Calculated properties

| compound | symmetry | system | theory | remark | formation enthalpy [eV per atom] | experimental value |
|---|---|---|---|---|---|---|
| Ru4Rh2CoNiAl8 | Cmmm, orthorhombic | - | DFT (PBEsol) | - | -0.77 | - |
| WSeTe | P6_3mc, hexagonal | - | r2SCAN meta-GGA | doubtful: it includes the strain energy of another functional's geometry | -0.33 | - |
| GeBi2Se2Te2 | R3m, rhombohedral | free-standing 2D crystal, 1 monolayer | vdW-DF-C09 | - | -0.19 | - |
| SnZn2O3 | Cm, monoclinic | - | SevenNet-l3i5 (machine-learned potential) | - | -1.23 | - |
| ZrGe2Si3N8 | Pm, monoclinic | - | DFT (PBEsol) | doubtful: it includes the strain energy of another functional's geometry | -0.78 | - |
| alpha-gallium(III) phosphate | P3_121, trigonal | - | SevenNet-0+D3(BJ) (machine-learned potential) | - | -2.19 | formation enthalpy -1413 kJ/mol (trigonal) |
| SnPtS4 | C2/m, monoclinic | - | DFT (PBE) | doubtful: it includes the strain energy of another functional's geometry | -0.37 | - |
| TiNbSi4 | Amm2, orthorhombic | - | rev-vdW-DF2 | doubtful: it includes the strain energy of another functional's geometry | -0.46 | - |
| MgCdSe2 | P3m1, trigonal | - | PBE+D3(BJ) | doubtful: it includes the strain energy of another functional's geometry | -0.88 | - |
| TaMoN2 | Imm2, orthorhombic | - | MACE-MPA-0 (machine-learned potential) | - | -0.70 | - |
| In4Te2SeS | Pm | - | PBE+D3(BJ) | - | -0.38 | - |
| Mo4S5SeTe2 | Cm, monoclinic | - | r2SCAN+D3(BJ) | - | -0.81 | - |
| Al3InGaAs5 | Pm, monoclinic | - | PET-OMAD-S+D3(BJ) (machine-learned potential) | - | -0.28 | - |
| CaMnSi | P4/nmm, tetragonal | - | r2SCAN+rVV10 | doubtful: it includes the strain energy of another functional's geometry | -0.36 | - |
| Sc4AlN5 | I4/mmm | - | SevenNet-0 (machine-learned potential) | - | -1.76 | - |
| K3Ag | Pm-3m, cubic | - | DFT (PBE) | - | 0.10 | - |
| 3R-moly disulfide | R3m, rhombohedral | free-standing 2D crystal, 1 monolayer | DFT (PBE) | doubtful: it includes the strain energy of another functional's geometry | -0.90 | - |
| Ta3SiGe4 | P-43m, cubic | - | r2SCAN meta-GGA | - | 0.85 | - |
| Sc6Se3Te4S2 | - | free-standing 2D crystal | PET-OMAD-S+D3(BJ) (machine-learned potential) | - | -1.40 | - |
| Pt2Ga3 | P-3m1 | - | r2SCAN meta-GGA | - | -0.64 | - |
| Ag3CuI4 | P-43m | - | r2SCAN meta-GGA | - | -0.39 | - |
| NbMoS4 | Cm | - | PBE+D3(BJ) | - | -1.08 | - |
| In2PAs | I-42d, tetragonal | - | MACE-MPA-0 (machine-learned potential) | - | -0.25 | - |
| Hf3TiSi8 | C222, orthorhombic | - | optB88-vdW | doubtful: it includes the strain energy of another functional's geometry | -0.40 | - |
| Al5PAs4 | I-4m2 | - | DFT-LDA | doubtful: it includes the strain energy of another functional's geometry | -0.51 | - |
| Os4Cd3Si3 | C2/m, monoclinic | - | DFT (PBEsol) | - | 0.06 | - |
| PdPtGe2 | Pmc2_1, orthorhombic | - | DFT-LDA | - | -0.48 | - |
| SrBiSbO6 | P312, trigonal | - | DFT (PBEsol) | - | -1.69 | - |
| Pd2Pt2SiGe3 | Pm | - | LAK | doubtful: it includes the strain energy of another functional's geometry | -0.36 | - |
| alpha-anhydrous cadmium sulfate | - | - | PW91 | doubtful: it includes the strain energy of another functional's geometry | -1.42 | formation enthalpy -926.17 kJ/mol (298 K) |
| nickel monotelluride | R-3m, rhombohedral | - | PBE+D3(BJ) | - | -0.19 | NiTe (P63/mmc): formation enthalpy -38 kJ/mol (298 K) |
| TiWAl2Sn2 | Cc, monoclinic | - | DFT (PBEsol) | - | -0.02 | - |